AlN (P63mc) at a doping level of 1.3×10²¹ cm⁻³ (2.78% substitution of Al by C), neutral dopants in periodic images, cell of undoped host at r2SCAN, Cs, no SOC / HSE06 on r2SCAN geometries (remark: not checked against measurements) / calculated mean energy of the lowest minority-spin impurity band in the gap (above the valence band edge) 0.91 eV / calculated bottom of the lowest minority-spin impurity band in the gap (above the valence band edge) 0.81 eV / calculated top of the lowest minority-spin impurity band in the gap (above the valence band edge) 0.97 eV / filling of the lowest minority-spin impurity band in the gap 100 % / share on C of the lowest minority-spin impurity band in the gap 0.0 % / share on C's neighbors of the lowest minority-spin impurity band in the gap 68 %